Calculated properties

[HSE06-D3(BJ)//r2SCAN+rVV10] Ge(110):H, neutral Se atom on Ge's site, 1.36 nm² cell (remark: r2SCAN+rVV10 missed its lab check; the dopant has lost some of that site's bonds): ΔE_seg(L6→L1, the top layer), negative for favourable segregation = -0.91 eV, segregation energy from the sixth layer to the top layer, with the top-layer site's H leaving as ½ H2 (negative if favorable) = -1.33 eV
[HSE06-D3(BJ)//r2SCAN+rVV10] clean InSb(110) surface, neutral N atom on Sb's site, 1.80 nm² cell (remark: r2SCAN+rVV10 missed its lab check): ΔE_seg(L6→L1, the top layer), negative for favourable segregation = -0.39 eV, segregation energy, 6th atomic layer → 2nd atomic layer (negative = favourable) = -0.41 eV, E_seg(6→3), negative = favourable = 0.05 eV, E_seg(6→4), negative = favourable = -0.07 eV
[r2SCAN+rVV10] clean GaAs(110) surface, neutral N atom on As's site, 1.35 nm² cell (remark: this method missed its lab check): ΔE_seg(L6→L1, the top layer), negative for favourable segregation = -0.29 eV, segregation energy, 6th atomic layer → 2nd atomic layer (negative = favourable) = -0.34 eV, E_seg(6→3), negative = favourable = 0.08 eV, E_seg(6→4), negative = favourable = -0.04 eV
[HSE06-D3(BJ)//r2SCAN+rVV10] clean AlAs(110), neutral In atom on Al's site, 1.36 nm² cell (remark: r2SCAN+rVV10 missed its lab check): ΔE_seg(L6→L1, the top layer), negative for favourable segregation = -0.35 eV, segregation energy, 6th atomic layer → 2nd atomic layer (negative = favourable) = -0.02 eV, E_seg(6→3), negative = favourable = -0.03 eV, E_seg(6→4), negative = favourable = 0.00 eV
[RPBE//r2SCAN+rVV10] clean InP(110) surface, neutral Al atom on In's site, 1.47 nm² cell (remark: r2SCAN+rVV10 missed its lab check): ΔE_seg(L6→L1, the top layer), negative for favourable segregation = 0.33 eV, segregation energy, 6th atomic layer → 2nd atomic layer (negative = favourable) = -0.01 eV, E_seg(6→3), negative = favourable = -0.02 eV, E_seg(6→4), negative = favourable = 0.00 eV
[RPBE//r2SCAN+rVV10] clean AlAs(110) surface, neutral Si atom on Al's site, 1.36 nm² cell (remark: r2SCAN+rVV10 missed its lab check): ΔE_seg(L6→L1, the top layer), negative for favourable segregation = -0.64 eV, segregation energy, 6th atomic layer → 2nd atomic layer (negative = favourable) = -0.42 eV, E_seg(6→3), negative = favourable = -0.38 eV, E_seg(6→4), negative = favourable = -0.24 eV
[r2SCAN+rVV10] bare GaAs(110) with an in-plane strain of +3.0%, neutral In atom on Ga's site, 1.44 nm² cell (remark: this method missed its lab check): ΔE_seg(L6→L1, the top layer), negative for favourable segregation = -0.14 eV, segregation energy, 6th atomic layer → 2nd atomic layer (negative = favourable) = -0.05 eV, E_seg(6→3), negative = favourable = -0.03 eV, E_seg(6→4), negative = favourable = 0.01 eV